DFT results

the aqueous cleavage of the Ge-N bond of Ge(OH)3-NHGe(OH)3 (a cluster model of the oxidised surface of a nitride of Ge) by HF with H3O⁺, 3 further explicit waters, etchant at 1 mol/L, its parts already together, associative path by ωB97M-V/C-PCM//B3LYP-D4 (remark: this method missed its lab check) => ΔG‡ at 25 °C (maximum rise in G from the reactants or any prior minimum) 26.4 kJ/mol, base-10 logarithm of the per-bond Eyring rate in s⁻¹ at 25 °C and a pre-associated etchant concentration of 1 mol L⁻¹ 8.2
aqueous cleavage of the Ti-N bond of Ti(NH2)3-NHTi(NH2)3 (a cluster model of a nitrogen-rich nitride of Ti) by HF, 3 further explicit waters, etchant at 1 mol/L, a path on which the metal first binds the new group by LC-ωPBE-D3(BJ)/SMD//B3LYP-D4 (remark: this method missed its lab check; the metal has fewer neighbors than in many solids, so may react far more easily than its film; the metal may hold too few waters; ωB97M-V's barriers on metals are below measured ones; forms with a further bridge, which can be much lower, were left out) => overall free-energy barrier ΔG‡ (25 °C, largest climb from the reactants or any earlier minimum, even an off-pathway one) 49.4 kJ/mol, log10 k (Eyring, per bond, k in s⁻¹, 25 °C, 1 M etchant) 4.1
aqueous-phase oxidation of In(OH)2(H2O)-AsH2 (a model cluster for InAs) with H2O2 at the In-As bond, 3 further explicit waters, etchant at 1 mol/L, multistep oxidation by ωB97M-V/C-PCM//B3LYP-D4 (remark: this method missed its lab check; B3LYP-D4 and ωB97M-V disagree, so the saddle may be misplaced; probably too high, as this functional overestimates saddles with a long O-O bond; the metal has fewer neighbors than in many solids, so may react far more easily than its film; the metal may hold too few waters; ωB97M-V's barriers on metals are below measured ones) => ΔG‡ at 25 °C (maximum rise in G from the reactants or any prior minimum) 137.2 kJ/mol, log10 k (Eyring, per bond, k in s⁻¹, 25 °C, 1 M etchant) -11.2
aqueous oxidation of the Si-Si bond of Si(OSiH3)(SiH3)(OH)-SiH3 (a cluster model of silicon with oxygen) by peracetic acid, 3 further explicit waters, etchant at 1 mol/L, multistep oxidation by ωB97M-V/C-PCM//B3LYP-D4 (remark: this method missed its lab check) => ΔG‡ at 25 °C (maximum rise in G from the reactants or any prior minimum) 89.8 kJ/mol, log10 k (Eyring, per bond, k in s⁻¹, 25 °C, 1 M etchant) -2.9
aqueous cleavage of the Si-O bond of Si(CH3)3-OSiH3 (a cluster model of a low-k organosilicate) by NH2OH (by its O), 3 further explicit waters, etchant at 1 mol/L, associative path by r2SCAN-D4/SMD//B3LYP-D4 (remark: this method missed its lab check) => ΔG‡ at 25 °C (maximum rise in G from the reactants or any prior minimum) 107.9 kJ/mol, log10 k (Eyring, per bond, k in s⁻¹, 25 °C, 1 M etchant) -6.1
Ge–H bond scission by HF(aq) in the Ge(SiH3)2F–H cluster model of SiGe, 3 further explicit waters, etchant at 1 mol/L, an alternative to the lowest path found, direct path with no adduct by PBE0-D3(BJ)/SMD//B3LYP-D4 (remark: this method missed its lab check; ωB97M-V's barriers for Ge and SiGe are far above those from measured etch rates) => ΔG‡ at 25 °C (maximum rise in G from the reactants or any prior minimum) 117.5 kJ/mol
cleavage of the W–O bond by aqueous H2PO4⁻ in the WO2(OH)-OWO2OH cluster model of WO3, 3 further explicit waters, etchant at 1 mol/L, a path on which the metal first binds the new group by PBE0-D3(BJ)/SMD//B3LYP-D4 (remark: this method missed its lab check; the metal has fewer neighbors than in many solids, so may react far more easily than its film; the metal may hold too few waters; ωB97M-V's barriers on metals are below measured ones; forms with a further bridge, which can be much lower, were left out) => ΔG‡ at 25 °C (maximum rise in G from the reactants or any prior minimum) 40.1 kJ/mol, log10 k (Eyring, per bond, k in s⁻¹, 25 °C, 1 M etchant) 5.8
wet-etch step in which aqueous OH⁻ cleaves the SiC or SiCO model cluster Si(CH2SiH3)F2-CH2SiH3 at the Si-C bond, 3 further explicit waters, etchant at 1 mol/L, associative path by ωB97M-V/SMD//B3LYP-D4 (remark: this method missed its lab check) => ΔG‡ at 25 °C (maximum rise in G from the reactants or any prior minimum) 121.2 kJ/mol, log10 k (Eyring, per bond, k in s⁻¹, 25 °C, 1 M etchant) -8.4, log10 of the bimolecular Eyring rate constant per bond (L mol⁻¹ s⁻¹, 25 °C, dilute limit) -3.9
wet-etch reaction in which aqueous F⁻ breaks the Si-H bond of a Si(GeH3)(OH)2-H cluster modeling SiGe, 3 further explicit waters, etchant at 1 mol/L, an alternative to the lowest path found, associative path by r2SCAN-D4/SMD//B3LYP-D4 (remark: this method missed its lab check) => ΔG‡ at 25 °C (maximum rise in G from the reactants or any prior minimum) 51.9 kJ/mol
aqueous cleavage of the Si-O bond of Si(CH2Cl)(OH)2-OSiH3 (a cluster model of a low-k film or a silane's monolayer) by H3PO4, 3 further explicit waters, etchant at 1 mol/L, associative path by PBE0-D3(BJ)/SMD//B3LYP-D4 (remark: this method missed its lab check) => ΔG‡ at 25 °C (maximum rise in G from the reactants or any prior minimum) 71.8 kJ/mol, log10 k (Eyring, per bond, k in s⁻¹, 25 °C, 1 M etchant) 0.2
aqueous cleavage of the Si-O bond of Si(CH=CH2)(OH)2-OSiH3 (a cluster model of a low-k film or a silane's monolayer) by H3PO4, 3 further explicit waters, etchant at 1 mol/L, associative path by ωB97M-V/SMD//B3LYP-D4 (remark: this method missed its lab check) => ΔG‡ at 25 °C (maximum rise in G from the reactants or any prior minimum) 85.0 kJ/mol, log10 k (Eyring, per bond, k in s⁻¹, 25 °C, 1 M etchant) -2.1, log10 of the bimolecular Eyring rate constant per bond (L mol⁻¹ s⁻¹, 25 °C, dilute limit) -2.1
the aqueous cleavage of the Si-O bond of Si(OH)F2-OSi(OH)3 (a cluster model of SiO2) by HF, 3 further explicit waters, etchant at 1 mol/L, an alternative to the lowest path found, associative path by PBE0-D3(BJ)/SMD//B3LYP-D4 (remark: this method missed its lab check) => ΔG‡ at 25 °C (maximum rise in G from the reactants or any prior minimum) 36.7 kJ/mol
Si-N bond scission by aqueous H3PO4 in Si(NH2)2F-NHSiH3 (a model cluster for Si3N4), 6 further explicit waters, etchant at 1 mol/L, an alternative to the lowest path found, associative path by LC-ωPBE-D3(BJ)/SMD//B3LYP-D4 (remark: this method missed its lab check; ωB97M-V's Si-N barriers are far below those from measured etch rates) => ΔG‡ at 25 °C (maximum rise in G from the reactants or any prior minimum) 39.4 kJ/mol
Si-N bond scission by aqueous H3PO4 in Si(NHSiH3)2F-NHSiH3 (a model cluster for Si3N4), 3 further explicit waters, etchant at 1 mol/L, associative path by ωB97M-V/SMD//B3LYP-D4 (remark: this method missed its lab check; ωB97M-V's Si-N barriers are far below those from measured etch rates) => ΔG‡ at 25 °C (maximum rise in G from the reactants or any prior minimum) 41.8 kJ/mol, log10 k (Eyring, per bond, k in s⁻¹, 25 °C, 1 M etchant) 5.5, log10 of the bimolecular Eyring rate constant per bond (L mol⁻¹ s⁻¹, 25 °C, dilute limit) 5.5
the aqueous cleavage of the Ge-Ge bond of GeH2(OH)-GeH3 (a cluster model of germanium) by HF, 3 further explicit waters, etchant at 1 mol/L, associative path by r2SCAN-D4/SMD//B3LYP-D4 (remark: this method missed its lab check; ωB97M-V's barriers for Ge and SiGe are far above those from measured etch rates) => ΔG‡ at 25 °C (maximum rise in G from the reactants or any prior minimum) 134.3 kJ/mol, log10 k (Eyring, per bond, k in s⁻¹, 25 °C, 1 M etchant) -10.7
aqueous reaction of the H2PO4⁻ ion with Ti(OH)3-NHTi(OH)3 (a model cluster for the oxidised surface of titanium nitride) that breaks the Ti–N bond, 3 further explicit waters, etchant at 1 mol/L, a path on which the metal first binds the new group by ωB97M-V/SMD//B3LYP-D4 (remark: this method missed its lab check; the metal has fewer neighbors than in many solids, so may react far more easily than its film; the metal may hold too few waters; ωB97M-V's barriers on metals are below measured ones; forms with a further bridge, which can be much lower, were left out) => ΔG‡ at 25 °C (maximum rise in G from the reactants or any prior minimum) 33.9 kJ/mol, log10 k (Eyring, per bond, k in s⁻¹, 25 °C, 1 M etchant) 6.8
the aqueous cleavage of the Zn-O bond of Zn(OH)(H2O)2-OIn(OH)2(H2O) (a cluster model of an oxide of In, Ga, Zn or Sn, such as IGZO or ITO) by oxalic acid, 3 further explicit waters, etchant at 1 mol/L, a path on which the metal first binds the new group by PBE0-D3(BJ)/SMD//B3LYP-D4 (remark: this method missed its lab check; rough, as its top isn't a saddle; the metal has fewer neighbors than in many solids, so may react far more easily than its film; the metal may hold too few waters; ωB97M-V's barriers on metals are below measured ones; forms with a further bridge, which can be much lower, were left out) => ΔG‡ at 25 °C (maximum rise in G from the reactants or any prior minimum) 37.1 kJ/mol, log10 k (Eyring, per bond, k in s⁻¹, 25 °C, 1 M etchant) 6.3
the aqueous cleavage of the Si-Ge bond of Si(GeH3)(OH)2-GeH3 (a cluster model of SiGe) by acid hydrolysis with H3O⁺, 3 further explicit waters, etchant at 1 mol/L, direct path with no adduct by ωB97M-V/C-PCM//B3LYP-D4 (remark: this method missed its lab check; probably too high, as the hydronium must stay beside the bond; ωB97M-V's barriers for Ge and SiGe are far above those from measured etch rates) => ΔG‡ at 25 °C (maximum rise in G from the reactants or any prior minimum) 150.5 kJ/mol, log10 k (Eyring, per bond, k in s⁻¹, 25 °C, 1 M etchant) -13.6
aqueous cleavage of the B-O bond of [B(OH)3-OSiH3]⁻ (a cluster model of borosilicate glass) by H3PO4, 3 further explicit waters, etchant at 1 mol/L, dissociative path by ωB97M-V/C-PCM//B3LYP-D4 (remark: this method missed its lab check) => ΔG‡ at 25 °C (maximum rise in G from the reactants or any prior minimum) 39.5 kJ/mol, log10 k (Eyring, per bond, k in s⁻¹, 25 °C, 1 M etchant) 5.9
water attack on a Si(OH)3-CH2SiH3 cluster representing SiC or SiCO with Si–C bond rupture in aqueous medium, no further explicit waters, etchant at 1 mol/L, an alternative to the lowest path found, dissociative path by DLPNO-CCSD(T)/CBS//B3LYP-D4 plus ωB97M-V/SMD solvation (remark: this method missed its lab check) => ΔG‡ at 25 °C (maximum rise in G from the reactants or any prior minimum) 227.7 kJ/mol
OH⁻-mediated Si–N bond breaking in the Si(NH2)2(OH)-N(SiH3)2 cluster model of silicon nitride in water, 3 further explicit waters, etchant at 1 mol/L, associative path by LC-ωPBE-D3(BJ)/SMD//B3LYP-D4 (remark: this method missed its lab check; ωB97M-V's Si-N barriers are far below those from measured etch rates) => ΔG‡ at 25 °C (maximum rise in G from the reactants or any prior minimum) 62.5 kJ/mol, log10 k (Eyring, per bond, k in s⁻¹, 25 °C, 1 M etchant) 1.8
Si-O hydrolysis step in acidic wet etching of SiO2 (modeled by the SiF3-OSiF3 cluster) with aqueous H3O⁺, 3 further explicit waters, etchant at 1 mol/L, associative path by ωB97M-V/C-PCM//B3LYP-D4 (remark: this method missed its lab check; probably too high, as the hydronium must stay beside the bond) => ΔG‡ at 25 °C (maximum rise in G from the reactants or any prior minimum) 89.1 kJ/mol, log10 k (Eyring, per bond, k in s⁻¹, 25 °C, 1 M etchant) -2.8
OH⁻ attack on the germanium model cluster Ge(GeH3)2F-H in water with cleavage of the Ge–H bond, 3 further explicit waters, etchant at 1 mol/L, associative path by LC-ωPBE-D3(BJ)/SMD//B3LYP-D4 (remark: this method missed its lab check; rough, as its top isn't a saddle; ωB97M-V's barriers for Ge and SiGe are far above those from measured etch rates) => ΔG‡ at 25 °C (maximum rise in G from the reactants or any prior minimum) 103.8 kJ/mol, log10 k (Eyring, per bond, k in s⁻¹, 25 °C, 1 M etchant) -5.4
aqueous cleavage of the Si-O bond of Si(OH)3-OCH3 (a cluster model of deposited SiO2) by acid hydrolysis with H3O⁺, 3 further explicit waters, etchant at 1 mol/L, associative path by DLPNO-CCSD(T)/CBS//B3LYP-D4 plus ωB97M-V/SMD solvation (remark: this method missed its lab check; probably too high, as the hydronium must stay beside the bond) => ΔG‡ at 25 °C (maximum rise in G from the reactants or any prior minimum) 71.4 kJ/mol, log10 k (Eyring, per bond, k in s⁻¹, 25 °C, 1 M etchant) 0.3